Computed values

| Formula | Space group | System | Method | Remark | top zone-centre optical mode [1/cm] |
|---|---|---|---|---|---|
| monoclinic SiSn | Cm | - | PBEsol | without LO-TO splitting | 451 |
| monoclinic Cu3Pt | C2/m | - | MACE-MPA-0 (machine-learned potential) | without LO-TO splitting | 226 |
| CdGaSbSe | R3m | on the lattice of CdGaAsSe | r2SCAN | without LO-TO splitting | 262 |
| cubic Co4AlTi | F-43m | - | MACE-MPA-0 (machine-learned potential) | without LO-TO splitting | 378 |
| rhombohedral Hf2OSe | R3m | - | PBEsol | without LO-TO splitting | 355 |
| tetragonal HgLi2Br4 | I-42m | at 1.5 gigapascals | PBEsol | without LO-TO splitting | 354 |
| Na2AgNbO4 | I-42m | - | PBEsol | without LO-TO splitting | 792 |
| Ba2Ag6AlGa3 | P-6m2 | - | r2SCAN | without LO-TO splitting | 236 |
| tetragonal PtPd5V2 | I4/mmm | - | HSE03 | not the ground state; without LO-TO splitting | 244 |
| trigonal CuLuMgP2 | P3m1 | - | PBEsol | without LO-TO splitting | 371 |
| triclinic In2Zn2MgSe6 | P1 | +2% (100) biaxial strain | MACE-MPA-0 (machine-learned potential) | without LO-TO splitting | 273 |
| Ca2Ge4AsP3 | Pm | +2.25% shear strain between [010] and [001] | r²SCAN+rVV10 | without LO-TO splitting | 311 |
| monoclinic Zn2K3CsSe4 | Cm | - | PBEsol | without LO-TO splitting | 222 |
| In4SbP3 | Cm | - | r2SCAN | without LO-TO splitting | 312 |
| tetragonal FeGe2 | I4/mcm | [001] axis strained uniaxially by -2.4% | PBEsol | without LO-TO splitting | 328 |
| rhombohedral Pb3Mg2S5 | R-3m | - | MACE-MPA-0 (machine-learned potential) | without LO-TO splitting | 328 |